DFT-PBEsol predicts that delta-Al3Ni2 in P-3m1 (at a pressure of 4 GPa) has a relative volume change of -2.615 %.
DFT-PBEsol predicts that A-type lanthanum oxide (at a pressure of 4 GPa) has a relative volume change of -3.154 %.
DFT-r2SCAN predicts that nitratine (sodium nitrate) in R-3c (at a pressure of 2.5 GPa) has a relative volume change of -6.181 %.
DFT-PBEsol predicts that α-Ti in P63/mmc (at 1.5 GPa) has a relative volume change of -1.219 %.
DFT-PBEsol gives t-zirconia (at a pressure of 2.5 GPa) a relative volume change of -1.298 %.
DFT-PBEsol gives D022 TaAl3 in I4/mmm (at 3 GPa) a relative volume change of -2.052 %.
DFT-PBEsol gives beryllium in P63/mmc (at a pressure of 5 GPa) a relative volume change of -3.716 %.
DFT-r2SCAN gives 3R-LaCuO2 (at a pressure of 4 GPa) a relative volume change of -3.386 %.